Calculations on a surface Hf atom (bonded to 6 O, and to F of the adsorbate; 1.1 Å below the adsorbate-free surface's top heavy atom; one of 3 alike) beside reacted TaF5 (split into F4Ta (on Hf and O) and F (on Hf)) on pristine monoclinic HfO₂(-111) (θ = 0.76 nm⁻²) with HSE06 ΔSCF on r2SCAN+rVV10 geometries (remark: its lab check passed, but had no case like this; other products may be lower; less sure for a transition metal in a compound) yield a core-level Hf 4f7/2 binding-energy shift (relative to the substrate's own line) of 0.08 eV.